DFT results

* Ni2InSn (space group Fm-3m), +1% biaxial strain in the (001) plane: PET-OMat-S (machine-learned potential) volume 15.9 Å³/atom
* hafnium chromium nitride HfCrN2 (space group #187): DFT-PBEsol volume 9.8 Å³/atom